When ZrW₂O₆ (No. 136) is calculated with r²SCAN, the mean atomic volume is 11.7 Å^3/atom. We ran r2SCAN+U on NiCoFeO₄ (No. 91) and found that its mean atomic volume is 10.2 Å^3/atom. When Ti₂AgAl (No. 139) is calculated with PBEsol with the coupling to phonons, the linear specific heat coefficient is 21.69 mJ/(mol K²). When K2ZnSiTe4 (C2) is calculated with DD-r2SCANH with spin-orbit coupling, the calculated bandgap energy is 2.57 eV. We ran r2SCAN+rVV10 on BaSrHf2O6 (P42/mcm) and found that its enthalpy of formation is -3.70 eV per atom. When K₂BaP₆ (No. 191) is calculated with r2SCAN+rVV10, the enthalpy of formation is -0.67 eV per atom. We ran r²SCAN on Cu₂AlBS₄ (No. 31) and found that its density is 3.77 g/cm^3, its energy relative to the most stable decomposition products is 28 meV atom⁻¹ and its E_coh per atom is 4.35 eV per atom. We ran a learned potential, which relaxed it where DFT didn't on TiMoN₂ (No. 187) and found that its MLIP-relaxed volume is 9.70 Å^3/atom, its ΔE_f (MLIP-only relaxation) is -1.044 eV per atom and its ΔE_hull from MLFF-only structural relaxation is 78 meV atom⁻¹. We ran r²SCAN on BaIr₂B₂C (No. 139) and found that its mean atomic volume is 13.7 Å^3/atom. When KMnH₃ (No. 63) is calculated with r²SCAN, the maximum spin polarization of the current over all directions is 0.0 %, the maximal altermagnetic spin-splitting energy is 0.00 eV and the average AM spin splitting is 0.000 eV. We ran r2SCAN+D4 on C5H3N2Cl5 (P1) and found that its enthalpy of formation is -0.14 eV per atom. We ran r²SCAN on Mg₂Ag₃ (No. 12) and found that its magnetization M is 0.00 μB/atom. When CsCl-type LiHg (No. 221) is calculated with GGA-PBE, the density is 9.25 g/cm^3, the energy relative to the most stable decomposition products is -107 meV atom⁻¹, the E_coh per atom is 1.28 eV per atom and the DOS at E_F is 0.32 per eV per atom. We ran r2SCANh on Mg3PtSiS7 (P63) and found that its enthalpy of formation is -1.11 eV per atom. We ran r2SCAN+U on Fe₂SiO₆ (No. 149) and found that its enthalpy of formation is -1.82 eV per atom. When SnCl₂ (No. 8) is calculated with r2SCAN+rVV10, the enthalpy of formation is -1.20 eV per atom. In the lab, SnCl2 (Pnma) shows a formation enthalpy of -328 kJ/mol (298 K). When Hf₂V₂C₃ (No. 12) is calculated with r²SCAN, the calculated bandgap energy is 0.00 eV. We ran r2SCAN+U on CsCaCrF₆ (No. 74) and found that its magnetization M is 0.00 μB/atom. When MnV₄O₅ (No. 12) is calculated with r2SCAN+U, the magnetization M is 0.00 μB/atom. We ran r2SCAN with spin-orbit coupling in second variation on FeIr₃ (No. 139) and found that its orbital contribution μ_L to the moment of the most magnetic atom in r²SCAN is 0.090 μB. When Ni₃MnCl₈ (No. 10) is calculated with r2SCAN+U, the energy relative to the most stable decomposition products is 7 meV atom⁻¹. We ran r2SCAN+rVV10 on La₃Ag₃As₄ (No. 166) and found that its density is 7.13 g/cm^3, its energy relative to the most stable decomposition products is 37 meV atom⁻¹ and its E_coh per atom is 4.53 eV per atom. When Os₂OCl₈ (No. 2) is calculated with HSE06+D3, the calculated bandgap energy is 1.70 eV. When RbCoO2 (Cmce) is calculated with r²SCAN, the magnetization M is 0.00 μB/atom.